First-principles data

Crystal; Symmetry; Functional; Volume [Å³ per atom]
Mo3Fe3CH2; Fd-3m; r²SCAN; 10
Na4ZnNiO3; P4/mmm; r²SCAN; 15
Ag2Hg2GeO5; P1; r2SCAN+rVV10; 15
Bi2FeO5; P21; r2SCAN+U+rVV10; 13
Cd4AlPTe4; P21; r2SCAN+rVV10; 32
Mn4GaGe; P-6m2; r²SCAN; 14
Rb3AgO; Pm-3m; r²SCAN; 35
Al2TaO5; P1; r²SCAN; 10
VSF; P-1; r2SCAN+rVV10; 15
La3Mg3PtSi2; P-62m; r²SCAN; 24
Yb2Si; Fm-3m; r²SCAN; 28
AuInMoS4; Pca21; r2SCAN+rVV10; 21
Ti2Ga2N; R-3m; r²SCAN; 14
CaZr5C3; Cm; r²SCAN; 18
MnFeAl2; I4/mmm; PBEsol; 12
Li3Ni2N2; Pmm2; r²SCAN; 12
ordered Sn0.8Si0.2; P3; r²SCAN; 32
Fe2CuAuP2; P21/m; r2SCAN+rVV10; 13
ilmenite-type CuVO3; R-3; r2SCAN+U; 10
Mn2FeF6; P42/mnm; r²SCAN; 13
Ag4MnO3S; P1; r2SCAN+rVV10; 15
ordered Hg0.5Zn0.5F2; P2/c; r²SCAN; 13
Ga2SiO3; P21; r²SCAN; 14
CaY2NiO5; Pnma; r2SCAN+U; 13
Sr2Pd2O5; P21/m; r²SCAN; 13
Li3Te2; P-1; r²SCAN; 25
ZrTi3Cr2Mn6; P3m1; r²SCAN; 15
Mn2CoGe2; P-6m2; r²SCAN; 15
Ni3ScF15; P63/mcm; r²SCAN; 19
MnAu4; I4/m; r²SCAN; 17
CaRu2O6; Pnma; r²SCAN; 12
MgNi2H3; Cmce; r²SCAN; 8